Computed values

1. layered hexagonal AlN (space group P63/mmc), (10-10) surface, 14.3 Å film: PBE+D3(BJ) EA 2.86 eV [lab value: AlN (wurtzite, P63mc): electron affinity = 1.9 eV (298 K)]